{"formula": "single Cu adatom on Cu(100) with a 3:1 Cu:Ta mixed surface layer", "xc": "RPBE", "remark": "the same calculation in r2SCAN+rVV10 missed its lab check on metal adatoms; the adatom is partly embedded, or the surface buckles under it; the added element's arrangement is assumed", "adsorption energy relative to the free atom (negative = bound) [eV]": -3.650}
{"formula": "a single Co adatom on Ru(0001) with Co in a quarter of its top layer", "xc": "r2SCAN+rVV10", "remark": "this method missed its lab check on metal adatoms; the added element's arrangement is assumed", "adsorption energy relative to the free atom (negative = bound) [eV]": -4.046}